Computed values

Within MACE-MPA-0 (machine-learned potential), Be$_{3}$CdSe$_{2}$Te$_{2}$ in Fmm2 is found to have a VRH shear modulus G of 31.21 GPa, a VRH Young's modulus of 80.47 GPa, a frequency of the highest optical mode at Γ in the computed cell of 486.9 cm⁻¹, a formation energy referenced to the P$\bar{4}$m2 phases of Be$_{2}$SeTe and Cd$_{2}$SeTe of 48.88 meV/atom, a Poisson's ratio (Voigt–Reuss–Hill average) of 0.289 and an aggregate compressional wave velocity V$_{P}$ of 4.591 km s⁻¹.